Within HSE06 hybrid DFT, Ag2HfF6 (P-3m1) is found to have a calculated band gap of 4.5 eV. NaPb2IO6 (Fm-3m) was studied in HSE06 hybrid DFT, where its calculated band gap equals 4.3 eV. Within r2SCAN meta-GGA, CaAg (Pm-3m) is found to have a calculated band gap of 0.0 eV. Within DFT (PBE), TmFe2Si2 (I4/mmm) (remark: 4f levels left out) is found to have a calculated band gap of 0.0 eV. Within r2SCAN meta-GGA, KZn4BiAs2 (R-3m) is found to have a calculated band gap of 0.0 eV. Within HSE06 hybrid DFT, CaBi2Te4 (Pnma) is found to have a calculated band gap of 1.4 eV. Within DFT (PBE), quadruple perovskite CaCu3Mn4O12 is found to have a calculated band gap of 0.1 eV. Within HSE06 hybrid DFT, Ag3AsSe3 (R3c) is found to have a calculated band gap of 1.3 eV. Within HSE06 hybrid DFT, CdB2O4 (C2) is found to have a calculated band gap of 5.2 eV. Within HSE06 hybrid DFT, SrMg2Si2O7 (Cmcm) is found to have a calculated band gap of 6.0 eV. Within HSE06 hybrid DFT, LuCu3S3 (R-3) is found to have a calculated band gap of 2.5 eV. Experimentally, LuCu3S3 (trigonal, P-3) has a band gap of 1.5 eV (thermal gap from conductivity). GaB4O6N (P63mc) was studied in HSE06 hybrid DFT, where its calculated band gap equals 7.7 eV.